Simulation summary

According to r²SCAN, CuMo₆S₈ Chevrel phase has a theoretical band gap of 0.00 eV. At the r²SCAN level, Nb₃Mn₁₀Fe₂B₄ [Immm, No. 71] shows a density of 6.70 g/cm³, an energy above competing phases of 33 meV/atom, a cohesive energy of 4.79 eV/atom and a states at Fermi level of 0.49 per eV per atom. According to PBE, VMoO₅ [P4/nmm, No. 129] has a density of 3.54 g/cm³, an energy above competing phases of 3 meV/atom and a cohesive energy of 6.06 eV/atom. According to r²SCAN+rVV10, Zr₃Pt₄Sb₄ [I4̄2m, No. 121] has a magnetic moment of 0.00 μB/atom. At the HSEsol level, ordered Cd₀.₅Zn₀.₅S [I4̄2d, No. 122] shows a theoretical band gap of 2.54 eV. At the HSE06 level, K₂NiF₅ [P4/mmm, No. 123] shows a theoretical least direct gap of 3.56 eV and a density of 2.88 g/cm³. According to r²SCAN, alpha-LiAlO₂ [R3̄m, No. 166] has a density of 3.42 g/cm³, an energy above competing phases of -83 meV/atom and a cohesive energy of 5.68 eV/atom. In the lab, it shows a density of 3.401 g/cm³ (α). At the r²SCAN level, KCaRhH6 [F-43m] shows a density of 2.95 g/cm³, an energy above competing phases of -10 meV/atom and a cohesive energy of 3.02 eV/atom.